{"formula": "LaScPd2Ga2", "sg": "P-3m1", "xc": "MACE-MPA-0 (machine-learned potential)", "volume [Å³/atom]": 20.4}
{"formula": "Mo4 Nb2 W1", "sg": "R3m", "xc": "r²SCAN", "resistivity at 300 K [μΩ cm]": 5.9}
{"formula": "Mg1 Mn2 O3", "sg": "Immm", "xc": "HSE06", "remark": "not the ground state", "volume [Å³/atom]": 10.5}
{"formula": "Hf2 Si1", "sg": "I4/mcm", "case": "(001) plane strained biaxially by +1.2%", "xc": "HSE06", "remark": "without LO-TO splitting", "highest zone-center phonon [cm-1]": 340}
{"formula": "Nb1 O3 Sr1", "sg": "Imma", "xc": "PBEsol", "density of states within about 0.4 eV of the Fermi level [states/eV per atom]": 0.255}
{"formula": "Al4 Rh3 Ru1", "sg": "P4/mmm", "xc": "PBEsol", "bulk modulus [GPa]": 214}
{"formula": "Al5 Ga1 N5 P1", "sg": "R3", "xc": "r²SCAN", "transverse speed of sound in a polycrystal [km/s]": 5.371, "elastic Debye temperature [K]": 777.5}
{"formula": "ZrV2S2Se4", "sg": "C2", "xc": "rVV10", "remark": "without LO-TO splitting", "highest zone-center phonon [cm-1]": 322}